Calculated properties

r2SCAN+rVV10 run on substrate-free ZrO2 film with a thickness of 6 cation layers, cut parallel to the (111) plane of the polar Pca21 crystal, polar axis c, 1×2 cell, with 2 × (OH⁻ added on the positive face and H⁺ added on the negative face), doped with 2 La for Zr and 1 O vacancy per 92 Å² cell, dopants in the outermost cation layer at the polarization's positive face (remark: not checked against measurements; sensitive to the arrangement of H) finished: change in E_vac(positive polar face) − E_vac(negative polar face) due to doping = -0.16 eV